Within B3LYP-D4/C-PCM with 12 explicit outer waters, the [Ru(HO₂)₃(H₂O)₃]⁺ cation in water (octahedral, singlet, ligand bound by 3 O, protonated at O ×3; ligand, in any protonation state: peroxide) is found to have a mean Ru–O_ligand bond distance of 1.871 Å, a Ru–water bond distance (avg.) of 2.147 Å, a number of H-bonds donated to outer-shell waters of 8 and a count of accepted hydrogen bonds from outer-sphere water of 3.